DFT results

[r2SCAN meta-GGA] orthorhombic BaCu2GeSe4 (I222), -0.75% (001) biaxial strain: volume = 26 A^3/atom
[MS-PBEl] trigonal PbZrP2O8 (P-3m1): calculated energy gap = 4.3 eV
[r2SCAN meta-GGA] tetragonal Ba2AgCu (P4/mmm): electronic density of states near the Fermi level (within about 0.2 eV) = 0.934 states/eV per atom, Drude plasma energy ħω_p averaged over directions = 4.631 eV, basal-plane Drude plasma energy ħω_p = 4.792 eV, intraband plasma frequency ωp (E ∥ c) = 4.292 eV, direction-averaged ρλ = 12.75 10⁻¹⁶ Ω m², in-plane ρλ product = 11.87 10⁻¹⁶ Ω m²
[HISS+SOC] monoclinic ordered KGa0.5Al0.5O2 (P2/m): bulk modulus = 140 GPa